Computed values

Hg3S2Se (No. 115)
functional: PBEsol
elastic stiffness constant C44: 23.06 GPa
isotropic Poisson ratio (VRH): 0.378
vL (polycrystal): 3.153 km s⁻¹
polycrystalline transverse sound velocity: 1.395 km s⁻¹
Debye temperature from elastic constants: 157.3 K

TaO (No. 225), on the lattice of TaC
functional: HSE06
remark: without LO-TO splitting
maximum zone-center phonon frequency (no LO-TO splitting): 235 cm⁻¹